Calculated properties

PtS₂Cl₆ (space group P1̄) (P = 8 GPa) was studied in r2SCAN+D3(BJ) (remark: without LO-TO splitting), where its maximum zone-center phonon frequency (no LO-TO splitting) equals 506 cm-1.
Within MS-B86bl, AlZnAsS (space group R3m) (biaxially strained by -2.4% in the (0001) plane) is found to have an E_strained − E_unstrained of 12.43 meV atom⁻¹ and a direction-averaged in-plane stress σip (positive for tension) of -4.052 GPa.